First-principles data

With PBEsol, we obtain for CoCuAl4 (R-3m) a K0 of 111 GPa. Calculations on Ca2Mg4TeS5 (C2/m) with PBEsol yield a K0 of 65 GPa. Calculations on Zr5Ru (Cmmm) with PET-OMat-S (machine-learned potential) yield a K0 of 98 GPa. Calculations on ordered Sn0.375Ge0.25Si0.375 (P3m1) with HSE06 yield a K0 of 62 GPa.